## CdZr2Al (P4/mmm)
PET-OMAD-S (machine-learned potential) results
bulk modulus K: 96 GPa

## C3 Si2 Zr1 (Imm2, No. 44)
PET-MAD-S 1.6 (machine-learned potential) results
bulk modulus K: 182 GPa

## intermetallic Re2FeSn3 (Cmmm, No. 65)
r2SCAN results
remark: doubtful
bulk modulus K: 141 GPa

## intermetallic MoRhNi (P63/mmc, No. 194)
HSE06 results
remark: doubtful
bulk modulus K: 266 GPa

## C1 Ge3 Si6 Sn2 (C2, No. 5)
PET-OMAD-S (machine-learned potential) results
bulk modulus K: 81 GPa

## intermetallic Ir3PtAl4 (Pmmm, No. 47)
PET-OMat-S (machine-learned potential) results
bulk modulus K: 213 GPa

## Cd1 S2 Se2 Zn3 (R3m, No. 160)
HSE06 results
bulk modulus K: 63 GPa

## Al4 As1 P3 (Pmm2, No. 25)
PBEsol results
bulk modulus K: 83 GPa

## Ga1 In1 S1 Te2 (Cc, No. 9)
PET-OMat-S (machine-learned potential) results
bulk modulus K: 17 GPa

## Au2 Cu2 Mg2 Sc1 Zr1 (P-4m2, No. 115)
PBEsol results
bulk modulus K: 108 GPa

## intermetallic HfFeGa5 (P4/mmm, No. 123)
PET-OMat-S (machine-learned potential) results
bulk modulus K: 109 GPa

## tungsten vanadium carbide WV2C2 (R-3m, No. 166)
PBEsol results
bulk modulus K: 268 GPa

## Cl1 Cs1 F6 (R-3m, No. 166)
PET-MAD-S 1.6+D3(BJ) (machine-learned potential) results
bulk modulus K: 16 GPa

## Ge1 Ir2 Ni2 Si1 (P4mm, No. 99)
PBEsol results
bulk modulus K: 248 GPa

## intermetallic MnSnAl (P42/mmc, No. 131)
PBEsol results
bulk modulus K: 95 GPa

## silver indium gallium fluoride AgIn2GaF6 (P-3m1, No. 164)
PBEsol results
bulk modulus K: 7 GPa

## Co2Mn3O8 (P63mc)
SevenNet-l3i5 (machine-learned potential) results
remark: not the ground state
bulk modulus K: 120 GPa

## Ag1 Ba2 Cd2 Cu1 S5 (Cm, No. 8)
PET-OMAD-S+D3(BJ) (machine-learned potential) results
bulk modulus K: 53 GPa

## intermetallic NbTiMn4 (F-43m, No. 216)
r2SCAN results
remark: doubtful
bulk modulus K: 172 GPa

## rubidium tin hydride Rb2SnH6 (P-3m1, No. 164)
MACE-MPA-0 (machine-learned potential) results
bulk modulus K: 17 GPa

## indium orthoarsenate (C2221, No. 20)
PBEsol results
remark: doubtful: it relaxed to a cell whose proportions differ from the given one's by over 8%
bulk modulus K: 14 GPa

## rubidium silver telluride Rb3AgTe (P63/m, No. 176)
HSE12s results
bulk modulus K: 12 GPa

## intermetallic Ir7Sn (Fm-3m, No. 225)
PET-MAD-S 1.6 (machine-learned potential) results
bulk modulus K: 280 GPa

## intermetallic Ti2NbAl3 (P-6m2, No. 187)
MACE-MPA-0 (machine-learned potential) results
bulk modulus K: 131 GPa

## CaAs2O6 (P-31m)
PBEsol results
bulk modulus K: 125 GPa

## F1 H2 Mg1 Rb1 (P4/mmm, No. 123)
PBEsol results
bulk modulus K: 45 GPa

## F6 N1 O2 P1 (Cmmm, No. 65)
SevenNet-0+D3(BJ) (machine-learned potential) results
bulk modulus K: 26 GPa

## intermetallic Mg4PdAg (P4/mmm, No. 123)
PBEsol results
bulk modulus K: 59 GPa

## Br1 H2 Lu1 (R-3m, No. 166)
optPBE-vdW results
bulk modulus K: 38 GPa

## Al5 P4 Sb1 (Imm2, No. 44)
PBEsol results
bulk modulus K: 78 GPa

## intermetallic Nb2Sn (Cmmm, No. 65)
HSE06 results
bulk modulus K: 167 GPa

## intermetallic MgRh5 (R32, No. 155)
HSE12s results
bulk modulus K: 230 GPa